First-principles data

We ran r²SCAN on intermetallic NbPt2 (Immm, No. 71) and found that its bulk modulus is 264 GPa.
We ran r²SCAN on Y3Sc2Ge3 (P63/mcm) and found that its bulk modulus is 80 GPa.